{"compound": "AgCu2GaSc4", "space_group": "R-3m, no. 166", "system": "Li(Ag) defect, substituted fraction x = 1/4", "method": "MS-B86bl", "remark": "doubtful: it includes the strain energy of another functional's geometry", "substitution energy [eV]": 1.04}
{"compound": "MnO8Pt3", "system": "neutral V(Pt) defect in a sheet, 36-site supercell", "method": "r²SCAN+rVV10", "remark": "not the ground state", "ionization energy [eV]": 7.64}
{"compound": "Co2FeGa3Zr3", "space_group": "P-62m, no. 189", "method": "MACE-MPA-0 (machine-learned potential)", "formation energy [eV/atom]": -0.51}
{"compound": "AgMg7Si4", "space_group": "Cm, no. 8", "system": "intermediate pair", "method": "HSEsol", "remark": "doubtful: it includes the strain energy of another functional's geometry", "interaction energy of the pair (negative for attraction) [eV]": 0.649}
{"compound": "CuIrMg4(110) surface", "space_group": "P4/mmm, no. 123", "system": "d_slab = 9.1 Å", "method": "r²SCAN", "density of states within about 0.2 eV of the Fermi level [states/eV per atom]": 0.446}
{"compound": "O4V2Zn", "space_group": "I41/amd, no. 141", "system": "Gd(V) defect, substituted fraction x = 1/8", "method": "HSE", "remark": "not the ground state", "net spin moment of the cell [μB]": 21, "largest spin moment on one atom [μB]": 6.909}
{"compound": "B2BaO6Sn", "space_group": "R-3, no. 148", "system": "Nb(Sn) defect, substituted fraction x = 1/4", "method": "GGA-PBEsol", "net spin moment of the cell [μB]": 0.998, "largest spin moment on one atom [μB]": 0.672}
{"compound": "Ca2CuN2", "space_group": "I4/mmm", "system": "neutral Cu interstitial, 25-atom cell, from the pure elements", "method": "LDA", "remark": "doubtful: it includes the strain energy of another functional's geometry", "formation energy [eV]": 1.07}
{"compound": "Ti2CuAl4", "space_group": "R3m", "system": "(11-20) surface, 7.0 Å film", "method": "HSE12", "computed band gap [eV]": 0.00}
{"compound": "CN2Nb3(110) surface", "space_group": "P21, no. 4", "system": "d_slab = 8.8 Å", "method": "r²SCAN", "surface energy [J/m2]": 2.88}
{"compound": "InSiTe3", "space_group": "P-31m, no. 162", "system": "W(In) defect, substituted fraction x = 1/6", "method": "r²SCAN+D3(BJ)", "net spin moment of the cell [μB]": 3.001, "largest spin moment on one atom [μB]": 2.002}
{"compound": "FeSiTa(100) surface", "space_group": "Pnma, no. 62", "system": "d_slab = 9.2 Å", "method": "LDA", "remark": "doubtful: the result may owe much to the strain of another method's geometry", "net magnetic moment [μB/atom]": 0.13}